Calculated properties

We ran r2SCAN meta-GGA on a hydrogen interstitial in fcc Ir (at the global minimum of its migration energy profile) (remark: the same calculation in PBEsol missed its lab check) and found that its V_rel is 2.6 Å³. When the silicon self-interstitial in cubic nickel silicide (NiSi2) (space group Fm-3m, #225) (with one Ni atom displaced off-site) is calculated with r2SCAN meta-GGA (remark: the real crystal may never be dilute in its defects; another form may be the real one), the relaxation volume in a 192-site supercell is 26.5 Å³, the shortest defect–Ni distance is 2.10 angstrom and the QTAIM charge of the Si defect atom is 0.77 e. When lanthanum-site germanium in hexagonal La2O3 (lowest formation energy configuration for each q) is calculated with HSE06 hybrid DFT (remark: not checked against measurements), the relaxation volume ΔV_rel of the +1 charge state, Fermi energy at the valence band edge is 0.8 Å³, the Ω_rel for q = +1 with E_F at the conduction-band minimum is 1.6 Å³, the rate of change of the formation energy with equibiaxial tensile strain in (001), charge +1, Fermi level at the top of the valence band is 205 meV/% and the linear coefficient of E_f(ε) for uniaxial stress in the [100] direction, ε > 0 in tension, charge state +1, ε_F at the VBM is 35 meV/%. We ran DFT (PBEsol) on interstitial Ta in diamond cubic Si (space group Fd-3m) (in the lowest form on its migration path) (remark: the same calculation in r2SCAN missed its lab check) and found that its V_rel (q = 0) is 4.6 Å³. When S trapped at a vacancy of Ir in IrAl (space group Pm-3m) (S next to 8 Al and 1 Ir) is calculated with r2SCAN meta-GGA (remark: the real crystal is probably full of vacancies, unlike this ideal one; rough, from a coarse k-mesh), the V_rel is 6.1 Å³. We ran HSE06 hybrid DFT on C on N's site next to a vacancy of N in wurtzite AlN (space group P63mc) (in the lowest form on its migration path) (remark: a rival form or path lies close; not checked against measurements) and found that its relaxation volume ΔV_rel of the +2 charge state, Fermi energy at the valence band edge is 11.6 Å³ and its Ω_rel for q = +2 with E_F at the conduction-band minimum is 25.6 Å³. When tin-site zinc in rutile SnO2 (space group P4_2/mnm, #136) (lowest formation energy configuration for each q) is calculated with DD-r2SCAN (remark: not checked against measurements), the relaxation volume ΔV_rel of the -2 charge state, Fermi energy at the valence band edge is 2.6 Å³, the Ω_rel for q = -2 with E_F at the conduction-band minimum is -14.7 Å³, the rate of change of the formation energy with equibiaxial tensile strain in (001), charge -2, Fermi level at the top of the valence band is -64 meV/% and the linear coefficient of E_f(ε) for uniaxial stress in the [100] direction, ε > 0 in tension, charge state -2, ε_F at the VBM is -13 meV/%. We ran RPBE on an aluminum vacancy neighboring an indium substitutional in fcc Al (at the global minimum of its migration energy profile) (remark: the same calculation in PBEsol missed its lab check) and found that its V_rel is 5.5 Å³.